Calculated properties

crystal  symmetry  system  method  remark  result
Mo(110) (clean surface)  -  N atom (bonded to H and 2 C, and to Mo of the surface) of intact adsorbed HNEt2, adsorbate coverage of 0.89 per nm²  r2SCAN ΔSCF on r2SCAN+rVV10 geometries  not checked against measurements  core-level N 1s binding-energy shift (relative to N bonded to H and 2 C in gaseous HNEt2, after adding the adsorbate-free surface's work function) 0.03 eV; initial-state part of the N 1s shift (relative to N bonded to H and 2 C in gaseous HNEt2, after adding the adsorbate-free surface's work function) 2.83 eV; final-state (screening) part of the N 1s shift (relative to N bonded to H and 2 C in gaseous HNEt2, after adding the adsorbate-free surface's work function) -2.80 eV
Ni-site Mo at the (011) twin boundary in NiSi (MnP structure type)  -  substituted for Ni where the boundary is most open, one solute atom per 0.66 nm² of grain boundary  r2SCAN meta-GGA  not checked against measurements  energy change on moving the solute from a substitutional site in bulk NiSi to the segregation site -0.08 eV
non-crystalline In-Zn oxide of metal composition In:Zn = 1:2  -  O atom (bonded to 1 In and 3 Zn; 3.79 Å from the defect) at interstitial H (charge +1; as a hydroxyl; nearest metals Zn at 2.3 Å, Zn at 2.5 Å, Zn at 2.5 Å, In at 2.6 Å and Zn at 2.7 Å)  LAK on r2SCAN geometries  such values missed their lab check; a learned potential made the glass; the sign means little, as η is near 1  NQCC C_Q for ¹⁷O -2.50 MHz
amorphous oxide with a metal composition of In:Ga:Zn = 2:1:3  -  Zn atom (bonded to 4 O at 1.88 to 2.09 Å), pristine, quenched model 4  r2SCAN meta-GGA  such values missed their lab check; a learned potential made the glass  zinc-67 quadrupolar coupling C_Q -22.6 MHz; electric-field-gradient (EFG) asymmetry η 0.49
interstitial carbon just below the tungsten (100) surface  -  areal carbon concentration 1.2 nm⁻², lowest-energy configuration with the atom 2.15–4.3 Å below the surface  rev-vdW-DF2  this method missed its lab check on pure metals  energy of absorption of carbon with respect to gaseous CH4 minus 2 H2 (negative when exothermic) 2.62 eV; energy referenced to carbon adsorbed on the surface 2.93 eV
H-saturated diamond(100)-(2×1) dimer rows, one H per dimer atom  -  etch step (*C)2(*CH)CH + H(g) → (*C)2CH2 + *CH• (H• breaking the C-C dimer bond), 1.01 nm² supercell  ωB97M-V//r2SCAN+rVV10  r2SCAN+rVV10 missed its lab check on barriers; semilocal DFT tends to lower or remove radicals' barriers  ETS relative to the separated reactants 1.74 eV; reverse activation energy 2.34 eV
SiC  No. 216  S_C at the C core of the 90° Shockley partial dislocation, Burgers vector 1/6⟨112⟩, line along ⟨110⟩, glide plane (111), core structure: glide set, with the double-period reconstruction, one defect per 12.3 Å of line  HSE06 on r2SCAN geometries  not checked against measurements  ground-state charge of the core-segregated defect with EF at the middle of the band gap 2 e; stable q (bulk site, EF − EV = Eg/2) 2 e; core-site defect level (+2/+1) above bulk Ev 1.33 eV; core-site defect level (+1/0) above bulk Ev 1.90 eV
β-Si3N4(0001) with 6.0 × 10¹⁴ F/cm² and 6.0 × 10¹⁴ NH/cm², after taking up 4.0 × 10¹⁴ HF/cm²  -  removal of one surface atom as NH3(g), 1.50 nm² supercell  RPBE//r2SCAN+rVV10  not checked against measurements; a rebuilt layer, which a real surface needn't reach; an upper bound  minimum removal energy over the sites sampled, any ligands coming from the surface 0.65 eV
bare Al(111)  -  ordered monolayer of the thiol C6H6S (R-SH → RS* + ½ H2, R = phenyl), 4.15 molecules per nm², 2 per cell  rev-vdW-DF2  this kind of calculation missed its lab check; such changes were mostly too negative; a thicker slab binds a little more weakly  work function difference (coated minus uncoated) -0.65 eV
B at the Σ9 (114)[1-10] symmetric tilt grain boundary in fcc Rh  -  interstitial, 3.26 solute atoms per nm²  r2SCAN + Landauer transport  this method missed its lab check on pure metals' clean boundaries; may not be converged  segregation-induced change in GB specific resistance 0.105 fΩ m²; areal resistance 0.514 fΩ m²; mean probability of electron backscattering at the interface 54.9 %; area-normalized Landauer conductance 1.068 ×10¹⁵ S/m²
Lu-doped β-Ga2O3 (C2/m, 4.17% of Ga sites substituted, 1.6×10²¹ cm⁻³)  -  r2SCAN cell dimensions of the dopant-free crystal, periodic neutral dopants on 6-coordinate sites with O ligands, local point group m, spin-orbit effects excluded  HSE06 on r2SCAN geometries  not checked against measurements  electron–dopant scattering potential (rms matrix element × cell volume) for states 0.67 Å⁻¹ apart and 1.21 eV from the band edge 41 eV Å³
Si–O bond cleavage by aqueous H2F3⁻ in the low-k organosilicate cluster model Si(CH3)2(OH)-OSi(OH)3  -  with 3 extra explicit water molecules and 1 M etchant, via an associative route  r2SCAN-D4/SMD//B3LYP-D4  this method missed its lab check  ΔG‡ at 25 °C (maximum rise in G from the reactants or any prior minimum) 77.2 kJ mol⁻¹; log10(k_Eyring/s⁻¹) per bond at 25 °C with 1 mol/L etchant -0.7
3-atom Fe cluster on the bare NiAl(110) surface  -  without surface reaction  r2SCAN+rVV10  this method missed its lab check; the heaped form may be barely stable, or a saddle  energy change on going from the flat-lying to the heaped or upright form 1.78 eV
bare Co(0001)  -  C atom (bonded to 3 H and C; one of 3 alike) of intact adsorbed NEt3, coverage 1.19 per nm²  r2SCAN ΔSCF on r2SCAN+rVV10 geometries  not checked against measurements; the hole is probably overscreened in this small cell  core-level C 1s binding-energy shift (relative to C bonded to 3 H and C in gaseous NEt3, after adding the adsorbate-free surface's work function) -0.62 eV; final-state (screening) part of the C 1s shift (relative to C bonded to 3 H and C in gaseous NEt3, after adding the adsorbate-free surface's work function) -2.29 eV
OH/H-terminated AlN(10-10) (one OH on each surface Al, one H on each surface N)  -  band of the symmetric Si-C stretch of CH3 bonded to Si (one mode per cell) at the reacting site after the step O-H* + SiMe3(NMe2) → O-SiMe3* + HNMe2, 0.9 nm² surface cell  GGA-PBEsol  the product may have lower forms  harmonic normal-mode frequency 633 1/cm
nitrogen substituting for oxygen near the interface of amorphous SiO2 on amorphous InGaZnO4  -  in the amorphous InGaZnO4, 1.3 Å away from interface 1  r2SCAN meta-GGA  one site in one model; the glass itself may hold the carrier; includes a wider rearrangement of the stack; a lower state of another sort isn't counted; an unsure charge correction; its depth differs with its charge; the same calculation in HSE06 missed its lab check  ε(+5/+3) − E_VBM, a-InGaZnO4 0.91 eV
product complex of the vapor-phase ligand redistribution RhF6 + BCl3 → RhClF5 + BCl2F  -  quartet PES  ωB97M-V//ωB97X-D3(BJ)  not checked against measurements  H − H(separated reactants) at 298 K -246.1 kJ mol⁻¹
H diffusion along the coincidence interface of Mo(110) with N-terminated wurtzite AlN(000-1)  -  6:5 heterointerface supercell, azimuthal angle 19.5°, misfit strain of 1.4% and -0.6% accommodated in AlN  r2SCAN meta-GGA  this method missed its lab check; an idealized interface  ΔE for moving the solute from its most stable bulk Mo site to the segregation site (negative = downhill) -0.57 eV
NbN  P-6m2  Pd migration by the vacancy mechanism, on Nb's site, paired with a vacancy of Nb  PBEsol on r2SCAN geometries  the same calculation in r2SCAN missed its lab check  activation energy of diffusion at a fixed vacancy concentration 2.17 eV
amorphous oxide with a metal composition of In:Ga:Zn = 1:3:6  -  Zn atom (bonded to 4 O; 3.73 Å from the defect) at an O vacancy holding one H (charge -1; as H on metal; the missing O was bonded to 1 Ga and 3 Zn; nearest metals Zn at 1.5 Å, Ga at 1.7 Å, Zn at 2.0 Å, Zn at 2.3 Å and Ga at 3.4 Å)  r2SCAN meta-GGA  not checked against measurements; a learned potential made the glass; metals trap two of the electrons, and in HSE06 such forms are almost never as stable as charge +1; without the cell's charged background, about 0.2 eV higher per unit of positive charge; with the core hole its sign may differ  initial-state contribution to the Zn 1s binding energy shift from the average over Zn atoms in the defect-free film -0.08 eV; Zn 1s binding energy shift without final-state effects, relative to the same atom in the absence of the defect -0.01 eV
Ni interstitial defect in hydrogenated amorphous silicon nitride with excess Si (SiN:H, 13 at.% H)  -  midgap Fermi level  HSE06 on r2SCAN geometries  not checked against measurements; the glass is a bond-switching model  charge state with the lowest formation energy 0.00 e
Zn2SnO4 (P4122) with Mo on 6.25% of the Zn sites (1.5×10²¹ cm⁻³)  -  periodic array of neutral dopants, site beside 6 O, at the undoped r2SCAN lattice, no spin-orbit coupling  LAK on r2SCAN geometries  the same calculation in HSE06 missed its lab check  c-axis electron conductivity mass of the pristine host under equivalent rigid-band n-type doping 0.460 m0; optical effective mass for E ⊥ c (pure host, rigid bands, equal electron count) 0.470 m0
OH-terminated α-cristobalite SiO2(101) with 4.9 single Si-OH groups per nm²  -  band of the symmetric C-H stretch of CH3 bonded to O (3 modes per cell) at the reacting site after the step Hf-O-H* + Ti(OMe)4 → Hf-O-Ti(OMe)3* + MeOH (earlier: HfCl4 binds at O-H and loses Cl as HCl, then H2O replaces the grafted group's Cl with OH, releasing HCl (three times)), 1.6 nm² surface cell  r2SCAN+rVV10  such values missed their lab check in r2SCAN+rVV10; the product may have lower forms  ω_harm (lowest mode of the band) 2984 1/cm; harmonic wavenumber of the highest mode in the band 3000 1/cm
wurtzite ZnO  No. 186  pair made of a substitutional copper impurity at the zinc site and a substitutional sodium impurity at the zinc site (CuZn–NaZn), minimum-energy configuration at every charge state  r2SCAN meta-GGA  not checked against measurements  minimum principal component of the elastic dipole tensor for q = 0 (positive = expansive) 2.7 eV; second-largest principal component of the elastic dipole tensor for charge state 0 (positive if the defect expands the lattice) 2.8 eV; largest principal value of the elastic dipole tensor in charge state 0 (positive for lattice expansion) 4.6 eV
amorphous oxide with a metal composition of In:Ga:Zn = 2:1:2  -  O atom (bonded to 1 In and 3 Zn; 2.53 Å from the defect) at interstitial H (charge -1; as a hydroxyl; nearest metals Zn at 2.4 Å, In at 2.5 Å, Zn at 2.7 Å, In at 2.9 Å and In at 3.0 Å)  LAK on r2SCAN geometries  such values missed their lab check; a learned potential made the glass; it may ionize in a larger cell; metals trap two of the electrons, and in HSE06 such forms are almost never as stable as charge +1  NQCC C_Q for ¹⁷O -3.01 MHz
polar orthorhombic (Pca21) ZrO2 with N on 3.12% of the anion sites and Cl on 3.12% of the anion sites  -  stress-free, Zr32O60N2Cl2 cell, uniform polarization reversal through the tetragonal structure  r2SCAN+rVV10  this method missed its lab check; real films switch at far lower fields  Ec,int from the path's maximum slope, forward direction 11.2 MV/cm; ideal coercive field from the steepest point of the switching energy profile, backward 9.9 MV/cm
wurtzite GaN  P63mc  Cd on Ga's site next to F on N's site, charge +1, atom: F with 3 Ga at 2.12 to 2.18 Å and 1 Cd at 2.39 Å, part of the defect  r2SCAN ΔSCF  such values missed their lab check, which had only other elements  F 1s core-level shift with respect to F_N in the +2 charge state -0.37 eV; F 1s BE shift due to initial-state effects, relative to the F-on-N defect at q = +2 -0.45 eV; core-hole screening contribution to the F 1s binding-energy shift with respect to substitutional F_N with charge +2 0.08 eV
P21/c ZrO2 with 12.5% of the cations replaced by Y, charge-balanced by O vacancies at 3.12% site concentration  -  lattice-matched to the polar phase's (001) plane under -2% biaxial strain, own minimum-energy orientation, cation disorder from a single Zr28Y4O62 SQS  r2SCAN+rVV10  not checked against measurements  pseudocubic lattice parameter, shortest axis 4.999 Å; length of the middle pseudocubic axis 5.177 Å; max(apc, bpc, cpc) 5.410 Å
gaseous InMe2(NC4H8)  -  name: dimethyl(pyrrolidino)indium  G0W0@ωB97X-D3(BJ)//ωB97X-D3(BJ)  not checked against measurements  binding energy of occupied level 2 counted down from the HOMO, degenerate levels counted once 9.5 eV; binding energy of occupied level 3 counted down from the HOMO, degenerate levels counted once 10.0 eV; binding energy of occupied level 4 counted down from the HOMO, degenerate levels counted once 11.4 eV; binding energy of occupied level 5 counted down from the HOMO, degenerate levels counted once 11.8 eV; binding energy of occupied level 6 counted down from the HOMO, degenerate levels counted once 12.6 eV; binding energy of occupied level 7 counted down from the HOMO, degenerate levels counted once 12.7 eV
Mo/Ag(111) (single adatom, 1.5% biaxial compression)  -  -  r2SCAN+rVV10  -  d_min(adatom–Ag) at the saddle point of the lowest-energy hopping path 2.77 Å; height above the topmost atom of the clean surface at the saddle point of the lowest-barrier hop 2.23 Å; Bader charge at the transition state for the most favourable hop 0.37 e; abs(ms) of the adatom from Hirshfeld partitioning, saddle point of the lowest-barrier hop 4.67 Bohr magnetons
the gas-phase abstraction Hf(CH3O)4 + O → Hf(CH3O)3(HCHO) + OH  -  -  PBE0-D3(BJ)//ωB97X-D3(BJ)  the same calculation in ωB97M-V missed its lab check on activation energies  activation enthalpy ΔH‡ at 298 K for the triplet pathway from isolated reactants -28.2 kJ mol⁻¹
interfacial Cr in the Rh(111)/Ti-TiN(111) coincidence interface (Ti-terminated TiN)  -  optimal segregation site, A = 1.00 nm² per solute, coincidence lattice of 16:13 surface meshes, azimuthal rotation 13.9°, TiN strained by -0.4% and -0.4%  r2SCAN meta-GGA  an idealized interface, with no sites tried inside the TiN  shortest Cr–Rh interatomic distance involving the solute 2.64 Å; Bader charge of the Cr solute 1.01 e; Hirshfeld-partitioned magnetic moment of solute Cr 2.64 Bohr magnetons; V_Voronoi of the Cr solute 13.7 Å^3